With r²SCAN+rVV10//rev-vdW-DF2, we obtain for the reaction SiF2CH3* → CH3* + SiF2* on Si-terminated hexagonal MoSi2(10-11) (remark: not checked against measurements) an energy of reaction with all species adsorbed separately of -0.44 eV.